Computed values

OsRe (Pmma, no. 51), non-spin-polarized by DFT-r2SCAN => density 21.82 g/cm³, cohesive energy 7.93 eV/atom, states at Fermi level 0.654 per eV per atom
Co (Im-3m) by DFT-r2SCAN => density 8.92 g/cm³, energy above competing phases -6 meV/atom, cohesive energy 4.73 eV/atom, states at Fermi level 0.93 per eV per atom; vs measured: Co (P63/mmc): cohesive energy 424 kJ/mol (enthalpy of sublimation); Co (α, hcp, P63/mmc): density 8.9 g/cm³ (293 K)
CrFe3Zn2O8 (R-3m, no. 166) by r2SCAN+U => density 5.33 g/cm³, energy above competing phases 0 meV/atom
BaRu4Sn6 (I-42m) by DFT-r2SCAN => density 8.61 g/cm³, energy above competing phases 38 meV/atom, cohesive energy 4.50 eV/atom, states at Fermi level 0.53 per eV per atom
RuLaCaNaO6 (Pc, no. 7) by DFT-r2SCAN => density 5.18 g/cm³, energy above competing phases 28 meV/atom, cohesive energy 5.37 eV/atom, states at Fermi level 0.29 per eV per atom
W2MnYO8 (P-1, no. 2) by r2SCAN+U => density 7.29 g/cm³, energy above competing phases 31 meV/atom
Mn6ScGe6 (P6/mmm, no. 191) by DFT-r2SCAN => density 7.32 g/cm³, energy above competing phases 3 meV/atom, cohesive energy 3.88 eV/atom, states at Fermi level 0.23 per eV per atom
SrAg7Au8F32 (I422) by PBE0 => density 6.63 g/cm³, energy above competing phases 38 meV/atom
MnSr15Ge16O48 (Cm, no. 8) by DFT-r2SCAN => density 6.24 g/cm³, energy above competing phases 102 meV/atom, cohesive energy 5.24 eV/atom
AlIn2N3 (Cmc21, no. 36) by DFT-r2SCAN => density 6.06 g/cm³, energy above competing phases 44 meV/atom, cohesive energy 4.36 eV/atom
Cu2CdSiSe2S2 (C2) by DFT-r2SCAN => density 4.92 g/cm³, energy above competing phases 12 meV/atom, cohesive energy 3.61 eV/atom
ScBiO4 (I41md, no. 109) by r2SCAN+rVV10 => density 6.84 g/cm³, energy above competing phases 41 meV/atom, cohesive energy 5.18 eV/atom
CsUBr6 (R-3) by r2SCAN+rVV10 => density 4.97 g/cm³, energy above competing phases -55 meV/atom, cohesive energy 3.62 eV/atom
Cd3MgTe4 (P-43m, no. 215) by DFT-r2SCAN => density 5.19 g/cm³, energy above competing phases 2 meV/atom, cohesive energy 2.44 eV/atom
potassium thioarsenite (P213, no. 198) by DFT-r2SCAN => density 2.31 g/cm³, energy above competing phases -59 meV/atom, cohesive energy 3.16 eV/atom
K2NiF4-type FeSr2O4 by DFT-r2SCAN => density 5.37 g/cm³, energy above competing phases -22 meV/atom, cohesive energy 5.33 eV/atom, states at Fermi level 0.11 per eV per atom